DFT results

## ScAg2Cs3Cl8 (No. 164)
HSE06 hybrid DFT results
calculated lowest direct bandgap: 4.64 eV
calculated band gap including spin-orbit coupling: 4.59 eV